First-principles data

LDA gives a (101) film of Fe3Pt2Pd (about 10 Å thick ({301} on the underlying tetragonal axes), with Ag for the outermost Pt) an electron work function of 4.53 eV.
PBEsol predicts that the (0001) surface plane of Ru₂Rh (space group P-3m1, #164) (d_slab = 12.8 Å) has an electron work function of 5.18 eV.
GAM predicts that a (010) thin film of PdNiSn (ca. 9 Å thick, in the ordered crystal's own setting) has an electron work function of 4.35 eV.
PBEsol gives the (100) surface of Ti2IrSi2 (space group P4/mbm) (9.1 Å film) an electron work function of 4.27 eV.